With GGA-PBEsol, we obtain for ScBN2 [P4/mmm] a C13 of 140.2 GPa, a C33 of 371.2 GPa and a C44 of 113.8 GPa.
Calculations on GaAlP2 [R3m] with r²SCAN yield a C13 of 42.59 GPa, a C33 of 185.0 GPa, a C44 of 48.82 GPa, a Voigt-Reuss-Hill Poisson ratio ν_VRH of 0.245, a theoretical Vickers hardness (Hv, empirical model) of 8.338 GPa and a longitudinal sound velocity vl (polycrystalline) of 7.108 km/s.
With LDA, we obtain for ZnGeSe2 [R-3m] a C13 of 56.27 GPa, a C33 of 115.7 GPa, a C44 of 38.01 GPa, a Voigt-Reuss-Hill Poisson ratio ν_VRH of 0.302, a longitudinal sound velocity vl (polycrystalline) of 4.439 km/s and a transverse wave speed cT in a polycrystalline solid of 2.366 km/s.
Calculations on ordered Hf0.5Zr0.5N [P4/mmm, No. 123] with r²SCAN yield a C13 of 111.3 GPa, a C33 of 599.8 GPa, a C44 of 128.0 GPa, a Voigt-Reuss-Hill Poisson ratio ν_VRH of 0.248, a longitudinal sound velocity vl (polycrystalline) of 6.900 km/s and a transverse wave speed cT in a polycrystalline solid of 3.996 km/s.
Calculations on LiAgCl2 [R3m] with GGA-PBEsol yield a C13 of 25.31 GPa, a C33 of 45.76 GPa, a C44 of 4.65 GPa, a Voigt-Reuss-Hill Poisson ratio ν_VRH of 0.424, a longitudinal sound velocity vl (polycrystalline) of 3.171 km/s and a transverse wave speed cT in a polycrystalline solid of 1.151 km/s.
With PW91, we obtain for VTaC2 [P4/mmm, No. 123] a C13 of 120.4 GPa, a C33 of 698.8 GPa and a C44 of 183.1 GPa.
With GGA-PBEsol, we obtain for LiSbTe2 [R-3m, No. 166] a C13 of 25.62 GPa, a C33 of 54.68 GPa and a C44 of 27.13 GPa.
Calculations on alpha-Ti [P63/mmc] with rev-vdW-DF2 yield a C13 of 83.23 GPa, a C33 of 193.3 GPa and a C44 of 38.65 GPa. In the lab, it shows a C13 of 69 GPa (hcp), a C33 of 181 GPa (hcp) and a C44 of 46.7 GPa (hexagonal, single crystal, 293 K).
Calculations on CaAl2ZrO6 [P4/mmm, No. 123] with GGA-PBEsol yield a C13 of 112.9 GPa, a C33 of 384.9 GPa, a C44 of 138.8 GPa, a Voigt-Reuss-Hill Poisson ratio ν_VRH of 0.224, a longitudinal sound velocity vl (polycrystalline) of 9.063 km/s and a transverse wave speed cT in a polycrystalline solid of 5.402 km/s.
With PBE+D3(BJ), we obtain for BiSbSTe2 [R3m, No. 160] a C13 of 27.24 GPa, a C33 of 48.79 GPa, a C44 of 34.20 GPa and a Voigt-Reuss-Hill Poisson ratio ν_VRH of 0.252.
With GGA-PBE, we obtain for GaScNAs [P3m1, No. 156] a C13 of 40.79 GPa, a C33 of 140.9 GPa and a C44 of 25.24 GPa.
With LDA, we obtain for GaBN2 [P-6m2, No. 187] a C13 of 14.12 GPa, a C33 of 30.55 GPa, a C44 of 14.61 GPa and a Voigt-Reuss-Hill Poisson ratio ν_VRH of 0.356.
With LDA, we obtain for ordered Na0.5Li0.5Ta0.5Nb0.5O3 [R3, No. 146] a C13 of 77.73 GPa, a C33 of 239.5 GPa, a C44 of 69.91 GPa, a Voigt-Reuss-Hill Poisson ratio ν_VRH of 0.245, a longitudinal sound velocity vl (polycrystalline) of 6.080 km/s and a transverse wave speed cT in a polycrystalline solid of 3.533 km/s.
Calculations on NiCuAl [P3m1] with GGA-PBEsol yield a C13 of 95.77 GPa, a C33 of 301.4 GPa, a C44 of 58.24 GPa, a directionally averaged bare plasma frequency of 5.946 eV, an in-plane Drude plasma frequency of 5.426 eV and an unscreened plasma frequency along c of 6.869 eV.
Calculations on ordered Mg0.5Cd0.25Zn0.25Se [P3m1, No. 156] with BLYP+D3(BJ) yield a C13 of 38.12 GPa, a C33 of 91.76 GPa, a C44 of 12.34 GPa, a Voigt-Reuss-Hill Poisson ratio ν_VRH of 0.369, a longitudinal sound velocity vl (polycrystalline) of 4.134 km/s and a transverse wave speed cT in a polycrystalline solid of 1.886 km/s.
Calculations on GaAl2P3 [I-4m2] (on the lattice of GaAl2As3) with r²SCAN yield a C13 of 28.77 GPa, a C33 of 102.2 GPa, a C44 of 60.46 GPa, a Voigt-Reuss-Hill Poisson ratio ν_VRH of 0.149, a longitudinal sound velocity vl (polycrystalline) of 6.728 km/s and a transverse wave speed cT in a polycrystalline solid of 4.320 km/s.
Calculations on Mg3CdZn2O6 [P3m1, No. 156] with GGA-PBE yield a C13 of 85.08 GPa, a C33 of 167.5 GPa and a C44 of 32.67 GPa.
With GGA-PBEsol, we obtain for YAlInN3 [P3m1, No. 156] a C13 of 98.18 GPa, a C33 of 381.2 GPa, a C44 of 91.42 GPa, a Voigt-Reuss-Hill Poisson ratio ν_VRH of 0.289, a longitudinal sound velocity vl (polycrystalline) of 7.013 km/s and a transverse wave speed cT in a polycrystalline solid of 3.822 km/s.
With GGA-PBEsol, we obtain for RuCuAl2 [P4/mmm, No. 123] a C13 of 125.0 GPa, a C33 of 251.4 GPa, a C44 of 108.5 GPa, a directionally averaged bare plasma frequency of 5.590 eV, an in-plane Drude plasma frequency of 5.853 eV and an unscreened plasma frequency along c of 5.025 eV.
Calculations on AgCu3OS [R3m, No. 160] with GGA-PBE yield a C13 of 59.85 GPa, a C33 of 90.14 GPa, a C44 of 10.86 GPa, a Voigt-Reuss-Hill Poisson ratio ν_VRH of 0.424, a longitudinal sound velocity vl (polycrystalline) of 3.349 km/s and a transverse wave speed cT in a polycrystalline solid of 1.215 km/s.
Calculations on HgZn2S2Se [P3m1, No. 156] with LDA yield a C13 of 50.17 GPa, a C33 of 130.1 GPa and a C44 of 23.06 GPa.
With GGA-PBE, we obtain for RbCdScN2 [P-4m2, No. 115] a C13 of 10.31 GPa, a C33 of 70.44 GPa, a C44 of 2.83 GPa and a Voigt-Reuss-Hill Poisson ratio ν_VRH of 0.330.
Calculations on zinc silicon nitride [P3m1, No. 156] with GGA-PBEsol yield a C13 of 83.99 GPa, a C33 of 394.2 GPa and a C44 of 73.41 GPa.
With GGA-PBEsol, we obtain for Cs2Ag2TiSe4 [P42/mcm, No. 132] a C13 of 16.43 GPa, a C33 of 35.66 GPa, a C44 of 12.74 GPa, a Voigt-Reuss-Hill Poisson ratio ν_VRH of 0.273, a longitudinal sound velocity vl (polycrystalline) of 2.889 km/s and a transverse wave speed cT in a polycrystalline solid of 1.615 km/s.